{"formula": "reaction Ti(CH3CH(CH3)O)3* → Ti(CH3CH(CH3)O)2* + CH3CH(CH3)O* on Si/Ti-terminated C54-TiSi2(131) (axes a < b < c)", "xc": "rev-vdW-DF2", "remark": "the barrier may be too low, as DFT didn't follow the whole path", "transition-state Ti–O bond length for the bond being broken [Å]": 2.70, "magnitude of the TS imaginary frequency with the slab atoms held fixed [cm^-1]": 60, "net Bader charge on the adsorbate in the activated complex [e]": -0.14, "ZPVE correction to the forward barrier height [eV]": -0.01}
{"formula": "wurtzite cadmium selenide", "case": "Pd_i defect, dopant-favourable growth limit, μ_Pd − μ_Pd(elemental) = -0.16 eV", "xc": "r2SCAN+rVV10 with HSE06 band edges", "remark": "a lower state may be missing; the defect may not keep this charge in a larger cell; an unsure finite-size correction; not checked against measurements", "formation energy at the VBM for charge state +3 [eV]": 1.09}